Simulation summary

## Ca₄Mg (Cc, no. 9), neutral nitrogen in an interstitial position, 30-atom supercell
PBEsol results
electronic DOS in a window of about ±0.4 eV centered on the Fermi energy: 1.087 states/eV per atom